Crystal	Theory	Remark	Result
Pnma ThS2(011) on Pm-3m BaSnO3(110), fit 2	r²SCAN+rVV10 with HSE06 band edges	-	band offset VBM(ThS2) − VBM(BaSnO3) 1.91 eV; band offset CBM(ThS2) − CBM(BaSnO3) 0.969 eV
PdSb2(100) (Pa-3) on BN(110) (F-43m)	r²SCAN+rVV10 with HSE06 band edges	this method failed a lab check: a barrier's change between two metals on one substrate	ΦBn 2.93 eV; ΦBp 2.86 eV
antiperovskite InNSc3	r²SCAN	-	shear modulus 89 GPa; elastic modulus 212 GPa
4H-SiC channel with an a-Sc0.9Ti0.1O1.55 dielectric	r²SCAN with hybrid band edges	a learned potential made the glass; this method failed a lab check: barrier for electrons	electron injection barrier 0.515 eV
film of NbPd3(001) (I4/mmm) on Cu3NbSe4(110) (P-43m), fit 2	r²SCAN+rVV10	this method failed a lab check: work of separation	work of separation W_sep 2.15 J/m^2
MnTe(11-20) (P63/mmc)/CdS(11-20) (P63mc), fit 2	r²SCAN+rVV10 with HSE06 band edges	-	band offset VBM(MnTe) − VBM(CdS) 1.58 eV; band offset CBM(MnTe) − CBM(CdS) 0.458 eV
film of Na(111) (Im-3m) on PrB6(111) (Pm-3m)	r²SCAN+rVV10	-	work of separation W_sep 1.01 J/m^2; shortest interatomic distance across the interface 2.67 Å; work function of Na minus that of PrB6 -1.39 eV
film of LaAsTe(001) (Pnma) on BaSnO3(100) (Pm-3m)	r²SCAN+rVV10	-	work of separation W_sep 1.82 J/m^2; shortest interatomic distance across the interface 2.51 Å; interface dipole barrier 0.411 eV
RuO2(110) (P42/mnm) on MgSe2(100) (Pa-3)	r²SCAN+rVV10 with HSE06 band edges	this method failed a lab check: a barrier's change between two metals on one substrate	ΦBn 2.24 eV; ΦBp 0.429 eV
Im-3m V(100) on Ibam Na3AgO2(110)	r²SCAN+rVV10	-	shortest interatomic distance across the interface 1.80 Å; interface dipole barrier 2.51 eV
C2/m Y2Si2O7(010) on Fdd2 Au2O3(110)	r²SCAN+rVV10	-	shortest interatomic distance across the interface 1.97 Å
1L-MoSTe/1L-W0.75Mo0.25Te2	r²SCAN+rVV10 with HSE06 band edges	-	band offset CBM(MoSTe) − CBM(Mo0.25W0.75Te2) 0.320 eV
CrI3(0001) (R-3)/Nd2O3(0001) (P-3m1)	r²SCAN+rVV10 with HSE06 band edges	4f levels left out	band offset VBM(CrI3) − VBM(Nd2O3) 0.493 eV; band offset CBM(CrI3) − CBM(Nd2O3) -3.30 eV
film of Bi2O2Te(101) (I4/mmm) on CaSO4(100) (Cmcm)	r²SCAN+rVV10	-	work of separation W_sep 0.268 J/m^2; shortest interatomic distance across the interface 2.96 Å; interface dipole barrier -0.132 eV
Tm contact on ZnS(001)	r²SCAN with HSE06 band edges	this method failed a lab check: a barrier's change between two contacts on one III–V crystal; this method failed a lab check: a barrier's change between two nitrides or other such compounds on Si or Ge; 4f levels left out	ΦBn 0.932 eV; ΦBp 2.43 eV
film of NbN(100) (Fm-3m) on MgGeAs2(101) (I-42d)	r²SCAN+rVV10	this method failed a lab check: work of separation	work of separation W_sep 1.20 J/m^2